calcite-type AlBO₃
functional: DFT-r2SCAN
smallest cell that fits Si(001) within 2%: 119 Å²
strain at the best simple match to Si(001): 12.1 %